Simulation summary

barium rhodium bismuth oxide BaRhBiO₆ (space group P3̄1m); MACE-MPA-0 (machine-learned potential); ΔH_f: -1.41 eV per atom
Fe-Al compound Fe₅Al₆ (space group Immm); r²SCAN (remark: doubtful: it includes the strain energy of another functional's geometry); ΔH_f: -0.17 eV per atom
Mo-Au compound MoAu₃ (space group I4/mmm); SevenNet-0 (machine-learned potential); ΔH_f: 0.28 eV per atom
lanthanum aluminum oxide LaAlO (space group P4/nmm); TM; ΔH_f: -1.90 eV per atom
Ti-Ru compound TiRu₇ (space group Fm3̄m); PBEsol; ΔH_f: -0.06 eV per atom
PbCu₂Se₂Te (space group Imm2); PET-OMat-S (machine-learned potential); ΔH_f: -0.17 eV per atom
Ag₂SrGeS₂Se₂ (space group P1), P1 ordering, 50% unlike pairs; PET-OMAD-S (machine-learned potential); ΔH_f: -0.71 eV per atom
TaRu4NiAl2 (space group R-3m); r2SCAN+rVV10; ΔH_f: -0.52 eV per atom
Co-Ag-Cu compound Co₂Ag₂Cu (space group I4mm); r²SCAN (remark: doubtful: it relaxed to a cell whose proportions differ from the given one's by over 8%); ΔH_f: 0.15 eV per atom
Zn6SnS3Se4 (space group Cm); PBEsol; ΔH_f: -0.50 eV per atom
KCsGe₂H₆ (space group Pm); PBEsol; ΔH_f: -0.16 eV per atom
Pt₂Nb₂S₆TeSe (space group Cm); PBEsol; ΔH_f: -0.63 eV per atom
lanthanum bismuth scandium oxide LaBiSc₂O₆ (space group Pmn2₁); r²SCAN; ΔH_f: -3.22 eV per atom
Mo-Ru-Co compound MoRu₃Co₂ (space group P6̄m2); MACE-MPA-0 (machine-learned potential); ΔH_f: 0.14 eV per atom
Sr-Sn-Bi compound Sr₂Sn₂Bi (space group Cmmm); MACE-MPA-0 (machine-learned potential); ΔH_f: -0.58 eV per atom
barium ruthenate (BaRuO₃) (space group P2₁/m); rSCAN; ΔH_f: -1.90 eV per atom
PbCdSnS3 (space group P3m1); r2SCAN+SOC (remark: doubtful: it includes the strain energy of another functional's geometry); ΔH_f: -0.55 eV per atom
barium silver silicide BaAg₂Si (space group P6₃/mmc); r²SCAN; ΔH_f: -0.19 eV per atom
MgTi₄SiC₂ (space group P6̄m2); MS1; ΔH_f: -0.63 eV per atom
TaYN₂O (space group Pmc2₁); SOGGA; ΔH_f: -2.03 eV per atom
Ag-Rh-Ir-Al compound Ag₃Rh₃Ir₆Al₄ (space group Cm); vdW-DF2 (remark: doubtful: it includes the strain energy of another functional's geometry); ΔH_f: -0.07 eV per atom
iridium aluminum boride Ir₃AlB (space group R3̄m); BEEF-vdW (remark: doubtful: it includes the strain energy of another functional's geometry); ΔH_f: -0.35 eV per atom
strontium gallium aluminum selenide SrGaAlSe₄ (space group P4/nbm); LAK (remark: doubtful: it includes the strain energy of another functional's geometry); ΔH_f: -1.31 eV per atom
Mg-Zr-Co-In compound MgZrCoIn (space group F4̄3m); optB86b-vdW; ΔH_f: -0.16 eV per atom